Simulation summary

r²SCAN on r²SCAN+rVV10 geometries run on F in place of O at the 180° domain wall on (010) in polar orthorhombic (Pca21) HfO2, with the tetragonal pattern reversed and the polar layers in register, which is locally Pbca, charge +1, defect at (0.25, 0.75, 0.25) of the non-polar parent's cell, 3-fold O site, one defect per 53 Å² of wall, wall moving with oxygen crossing the cation plane (remark: not checked against measurements; uncorrected for its images' field, which can attract the wall) finished: E_a for the wall step through the defect, easier direction = 0.885 eV, migration barrier for the domain-wall step through the defect, harder direction = 0.953 eV, maximum cumulative energy rise as the domain wall passes the defect, easier direction = 0.982 eV, overall migration barrier of the domain wall past the defect in the harder direction = 0.983 eV
r²SCAN on r²SCAN+rVV10 geometries run on complex of substitutional magnesium on the titanium site and one oxygen vacancy at a (100) 180° domain wall in tetragonal BaTiO3, with a and b clamped to SrTiO3, charge 0, defect at (0.5, 0.5, 0.5) and (0.5, 0.5, 0) of the non-polar parent's cell, one defect per 65 Å² of wall, wall moving held flat (remark: not checked against measurements; the defect partly reverses its neighbours) finished: E_a for the wall step through the defect, easier direction = 0.125 eV, migration barrier for the domain-wall step through the defect, harder direction = 0.134 eV, maximum cumulative energy rise as the domain wall passes the defect, easier direction = 0.340 eV, overall migration barrier of the domain wall past the defect in the harder direction = 0.372 eV
PBEsol on r²SCAN+rVV10 geometries run on wurtzite AlN with Yb replacing Al at the 180° domain wall on (11-20), the armchair inversion boundary, charge 0, one defect per 107 Å² of wall, wall moving held flat (remark: not checked against measurements) finished: E_a for the wall step through the defect, easier direction = 1.692 eV, migration barrier for the domain-wall step through the defect, harder direction = 1.692 eV, maximum cumulative energy rise as the domain wall passes the defect, easier direction = 1.952 eV, overall migration barrier of the domain wall past the defect in the harder direction = 1.952 eV, domain-wall motion barrier without the defect, for the same wall area = 1.873 eV
r²SCAN+rVV10 run on wurtzite ZnO with Al replacing Zn at the 180° domain wall on (11-20), the armchair inversion boundary, charge +1, one defect per 116 Å² of wall, wall moving held flat (remark: not checked against measurements; uncorrected for its images' field, which can attract the wall) finished: E_a for the wall step through the defect, easier direction = 1.121 eV, migration barrier for the domain-wall step through the defect, harder direction = 1.122 eV, maximum cumulative energy rise as the domain wall passes the defect, easier direction = 1.140 eV, overall migration barrier of the domain wall past the defect in the harder direction = 1.141 eV
PBEsol on r²SCAN+rVV10 geometries run on Al substituting for Hf at the 180° domain wall on (010) in ferroelectric orthorhombic (Pca2_1) HfO2, with the tetragonal pattern reversed and the polar layers in register, which is locally Pbca, at +1% biaxial strain across the polar axis, charge -1, defect at (0, 0, 0) of the non-polar parent's cell, one defect per 53 Å² of wall, wall moving with oxygen crossing the cation plane (remark: not checked against measurements; uncorrected for its images' field, which can attract the wall) finished: E_a for the wall step through the defect, easier direction = 0.658 eV, migration barrier for the domain-wall step through the defect, harder direction = 0.892 eV, maximum cumulative energy rise as the domain wall passes the defect, easier direction = 1.108 eV, overall migration barrier of the domain wall past the defect in the harder direction = 1.109 eV
HSE06 on r²SCAN+rVV10 geometries run on Hf_Nb point defect in R3c LiNbO3, located at the 180° domain wall with wall plane (11-20), the Y wall, charge -1, defect at (0.5, 0.5, 0.5) of the non-polar parent's rhombohedral cell, one defect per 82 Å² of wall (remark: not checked against measurements; uncorrected for its images' field, which can attract the wall) finished: E_a for the wall step through the defect, easier direction = 0.093 eV, migration barrier for the domain-wall step through the defect, harder direction = 0.096 eV, maximum cumulative energy rise as the domain wall passes the defect, easier direction = 0.341 eV, overall migration barrier of the domain wall past the defect in the harder direction = 0.343 eV
LDA on r²SCAN+rVV10 geometries run on Yb in place of Li at the 180° domain wall on (11-20) in R3c LiNbO3, the Y wall, charge +2, defect at (0.25, 0.25, 0.25) of the non-polar parent's rhombohedral cell, one defect per 82 Å² of wall (remark: not checked against measurements; uncorrected for its images' field, which can attract the wall) finished: E_a for the wall step through the defect, easier direction = 0.125 eV, migration barrier for the domain-wall step through the defect, harder direction = 0.154 eV, maximum cumulative energy rise as the domain wall passes the defect, easier direction = 0.213 eV, overall migration barrier of the domain wall past the defect in the harder direction = 0.217 eV
HSE06 on r²SCAN+rVV10 geometries run on H in place of O at the 180° domain wall on (010) in polar orthorhombic (Pca21) HfO2, with the tetragonal pattern kept and the polar layers in register, charge +1, defect at (0.25, 0.25, 0.25) of the non-polar parent's cell, 4-fold O site, one defect per 53 Å² of wall, wall moving with oxygen staying in its cation tetrahedron (remark: not checked against measurements; uncorrected for its images' field, which can attract the wall) finished: E_a for the wall step through the defect, easier direction = 0.055 eV, migration barrier for the domain-wall step through the defect, harder direction = 0.426 eV, maximum cumulative energy rise as the domain wall passes the defect, easier direction = 0.721 eV, overall migration barrier of the domain wall past the defect in the harder direction = 0.722 eV